Computed values

Formula & Functional & Breaking O-H bond distance at the TS [Å] & H-F bond length in the transition state (forming bond) [Å] & Magnitude of the imaginary vibrational wavenumber at the saddle point, slab kept rigid [cm^-1] & net adsorbate charge at the transition state from Bader analysis [e] & ZPE correction to the forward barrier [eV] \\
\hline
the reaction H2O* + F* → HF* + OH* on Mo(111) & rev-vdW-DF2 & 2.15 & 0.96 & 347 & -0.70 & -0.04 \\